Computed values

| formula | space group | case | functional | one-dimensional root-mean-square displacement of zinc at 298 K from r2SCAN [Å] |
|---|---|---|---|---|
| ZnIr2Os2Ti2Si | R-3m, no. 166 | element: Zn | r2SCAN, harmonic | 0.064 |
| ZnHf2Zr3Ta2O16 | P1 | element: Zn | r2SCAN, harmonic | 0.088 |
| ZnOs4Ti2Si | R-3m, no. 166 | element: Zn | r2SCAN, harmonic | 0.064 |
| ZnNi3Si2 | P6/mmm, no. 191 | element: Zn | r2SCAN, harmonic | 0.098 |